Calculated properties

Calculations on ScAu2Zn4 (P42/mnm) with r2SCAN yield a main component Vzz of the EFG tensor at Au of 23.6 ×10²¹ V/m² and a η of the EFG at Au of 0.59.
With r2SCAN, we obtain for MgRh4Ir (C2/m) a main component Vzz of the EFG tensor at Ir of -3.86 ×10²¹ V/m² and a η of the EFG at Ir of 0.54.